Simulation summary

| compound | symmetry | theory | remark | result |
|---|---|---|---|---|
| Sr2CoCuSn4 | Amm2, #38 | r²SCAN | - | C44 26.6 GPa; C55 43.3 GPa; C66 33.1 GPa |
| SnSbF5 | Cc, #9 | r²SCAN | - | C11 38.6 GPa; C12 4.8 GPa; C13 12.2 GPa; C22 26.2 GPa; C23 8.1 GPa; C33 34.0 GPa |
| La2MgFeO6 | C2/m, #12 | r2SCAN+U | - | C11 284 GPa; C12 91.0 GPa; C13 95.7 GPa; C22 281 GPa; C23 94.0 GPa; C33 241 GPa |
| Hf4IrGa3 | Pmm2, #25 | r²SCAN | - | C44 75.9 GPa; C55 69.1 GPa; C66 134 GPa |
| Nd4Ni3O8 | I4/mmm, #139 | r2SCAN+U | - | C11 295 GPa; C12 152 GPa; C13 60.9 GPa; C33 252 GPa; C44 24.3 GPa; C66 119 GPa |
| Ca4RuN4 | P-1, #2 | r²SCAN | - | C11 159 GPa; C12 60.8 GPa; C13 57.2 GPa; C22 213 GPa; C23 65.8 GPa; C33 163 GPa |
| C8H8Cl2N4 | P-1, #2 | r2SCAN+rVV10 | - | C45 -0.1 GPa; C46 0.7 GPa; C56 0.8 GPa |
| Y3ZnAl | Cmcm, #63 | r²SCAN | - | C44 56.8 GPa; C55 29.1 GPa; C66 56.9 GPa |
| Sr3AsN | Pnma | r2SCAN+rVV10 | - | C11 85.4 GPa; C12 25.6 GPa; C13 36.8 GPa; C22 105 GPa; C23 34.2 GPa; C33 90.7 GPa |
| Ca2CrTa2O8 | P-1, #2 | r2SCAN+U | - | C44 27.4 GPa; C55 51.8 GPa; C66 69.1 GPa; C14 -2.5 GPa; C15 37.4 GPa; C16 17.8 GPa |
| Sr2RhPtZn | Imm2, #44 | r²SCAN | - | C11 121 GPa; C12 38.3 GPa; C13 67.2 GPa; C22 105 GPa; C23 40.8 GPa; C33 120 GPa |
| Ir2ZrGa | I4/mmm, #139 | r²SCAN | - | C11 291 GPa; C12 204 GPa; C13 178 GPa; C33 338 GPa; C44 96.5 GPa; C66 157 GPa |
| Mg2FeCuGa4 | Amm2 | r²SCAN | - | C11 122 GPa; C12 68.5 GPa; C13 65.1 GPa; C22 139 GPa; C23 40.7 GPa; C33 138 GPa |
| TmPtSi | Pnma, #62 | r²SCAN | - | C11 217 GPa; C12 81.6 GPa; C13 94.8 GPa; C22 267 GPa; C23 140 GPa; C33 245 GPa |
| CaCuScTe3 | Cmcm, #63 | r2SCAN+rVV10 | - | C44 0.0 GPa; C55 26.9 GPa; C66 34.8 GPa |
| Sr2PtAu | P21/m, #11 | r²SCAN | - | C46 -1.4 GPa |
| CrCo2Pd9 | P4/mmm, #123 | r²SCAN | - | C11 213 GPa; C12 164 GPa; C13 145 GPa; C33 219 GPa; C44 80.6 GPa; C66 92.0 GPa |
| YAgW2O8 | P-1, #2 | r²SCAN | - | C45 13.5 GPa; C46 -15.6 GPa; C56 -7.4 GPa |
| Cd3PI2Br | Pm, #6 | r2SCAN+rVV10 | - | C44 7.7 GPa; C55 3.1 GPa; C66 8.6 GPa; C15 -2.1 GPa; C25 -1.6 GPa; C35 -3.3 GPa |
| PdTi3Se6 | R-3, #148 | r²SCAN | - | C11 126 GPa; C12 36.5 GPa; C13 33.5 GPa; C33 88.7 GPa; C44 21.3 GPa; C14 -0.4 GPa |
| K2CeAg2Se4 | C2/m, #12 | r2SCAN+rVV10 | - | C46 2.1 GPa |
| Ta4Ir5Al | Pmmm, #47 | r²SCAN | - | C11 474 GPa; C12 195 GPa; C13 176 GPa; C22 465 GPa; C23 225 GPa; C33 437 GPa |
| BOF | Cm, #8 | r2SCAN+rVV10 | elastically unstable | C46 -2.2 GPa |
| Ag6MnF12 | R-3 | r2SCAN+U | - | C11 77.7 GPa; C12 57.1 GPa; C13 53.7 GPa; C33 83.2 GPa; C44 7.9 GPa; C14 -0.2 GPa |
| GdMn2O5 | Pbam | r2SCAN+U | - | C44 96.9 GPa; C55 80.6 GPa; C66 78.2 GPa |
| Sr8Pd2Au | C2/m | r²SCAN | - | C11 27.4 GPa; C12 21.0 GPa; C13 11.9 GPa; C22 30.6 GPa; C23 14.0 GPa; C33 33.6 GPa |
| MnCrS4 | C2/m | r2SCAN+rVV10 | - | C46 -16.9 GPa |
| monoclinic FePO4 | P21/c, #14 | r2SCAN+U | - | C11 110 GPa; C12 53.1 GPa; C13 66.5 GPa; C22 95.8 GPa; C23 29.3 GPa; C33 130 GPa |
| Rb2PtBrCl3 | Amm2, #38 | r2SCAN+rVV10 | - | C11 24.9 GPa; C12 10.9 GPa; C13 10.6 GPa; C22 26.7 GPa; C23 9.8 GPa; C33 22.0 GPa |
| Y3Se2S2 | C2/m, #12 | r2SCAN+rVV10 | - | C46 -6.2 GPa |
| ScCo2C | P6222, #180 | r²SCAN | - | C11 322 GPa; C12 139 GPa; C13 123 GPa; C33 288 GPa; C44 42.5 GPa |
| V3W6Mo2 | C2/m, #12 | r²SCAN | - | C44 132 GPa; C55 135 GPa; C66 120 GPa; C15 19.4 GPa; C25 -24.5 GPa; C35 5.9 GPa |